## ordered Cd0.5Zn0.5Se (No. 156)
DFT (LDA) results
mean atomic volume: 24.8 Å³ per atom

## ordered Sc0.5Al0.5N (No. 166)
PET-OMat-S (machine-learned potential) results
bulk elastic modulus: 216 GPa

## hafnon (hafnium orthosilicate), sheared by +1.12% between the [100] and [001] axes
PET-OMat-S (machine-learned potential) results
min. optical phonon freq. at Γ (imag. as negative): 144.7 1/cm

## GeCO4 (Cc)
DFT-PBE results
remark: doubtful: it includes the strain energy of another functional's geometry
E_f: -1.21 eV/atom

## Hf2ZrS6, sheet
HSEsol results
calculated band gap Eg: 1.87 eV

## Au2HgIn (No. 187), P = 0.5 GPa
DFT (LDA) results
average DOS within approximately ±0.4 eV of the Fermi level: 0.357 states/eV per atom

## InSbSe3, sheet
HSEsol results
remark: doubtful
VBM depth below vacuum: 6.31 eV

## ferroelectric orthorhombic zirconium dioxide, uniaxial [100] strain of +2.4%
DFT-PBEsol results
strain energy: 5.711 meV/atom
uniaxial stress σ (positive in tension): 6.664 GPa

## FePt2Ni (No. 47), uniaxial [001] strain of -2.4%
DFT-PBE results
average DOS within approximately ±0.2 eV of the Fermi level: 1.009 states/eV per atom
average Fermi velocity: 3.251 10⁵ m/s
electron spin polarization in an energy window around EF: -41.60 %
max. atomic spin moment ms: 3.017 μB

## Ba2BiTaO6 (No. 12)
DFT-PBEsol results
remark: doubtful: it includes the strain energy of another functional's geometry
E_f: -2.58 eV/atom

## hafnium diselenide (No. 137), P = 2 GPa
MACE-MPA-0 (machine-learned potential) results
mean atomic volume: 23.3 Å³ per atom

## layered LiNiO2 (R-3m), +3.6% biaxial strain in the (0001) plane
WC results
average DOS within approximately ±0.2 eV of the Fermi level: 0.568 states/eV per atom
average Fermi velocity: 1.537 10⁵ m/s
electron spin polarization in an energy window around EF: 99.92 %
max. atomic spin moment ms: 0.768 μB

## C (Fd-3m), -1.5% uniaxial strain along [110], other dimensions held
DFT-PBEsol results
remark: without LO-TO splitting
highest-frequency Γ mode without LO–TO splitting: 1346 1/cm
measured: unstrained C (diamond, Fd-3m): highest zone-centre phonon 1332 cm⁻¹ (single crystal, Raman)

## 14H-SiC (P3m1), at 5 GPa
GFN1-xTB (tight binding) results
calculated minimum direct band gap: 2.877 eV
measured: SiC (3C, F-43m) at ambient pressure: smallest direct gap 6.0 eV (298 K)

## HfNbO4 (No. 115), uniaxial [001] strain of +3.6%
DFT-PBEsol results
mean atomic volume: 10.8 Å³ per atom

## titania-II (No. 60), biaxially strained by +1% in the (010) plane
DFT-PBEsol results
strain energy: 2.107 meV/atom
mean in-plane stress (negative in compression): 3.632 GPa